Simulation summary

compound, symmetry, theory, phonon free energy F_ph(50 K) [meV per atom], phonon free energy F_ph(100 K) [meV per atom], phonon free energy F_ph(200 K) [meV per atom], phonon free energy F_ph(298 K) [meV per atom], phonon free energy F_ph(600 K) [meV per atom], phonon free energy F_ph(1000 K) [meV per atom]
orthorhombic VBaN2, #64, r²SCAN, 62, 60, 47, 26, -73, -260
orthorhombic VLa3PbO8, #63, r²SCAN, 56, 53, 40, 18, -86, -281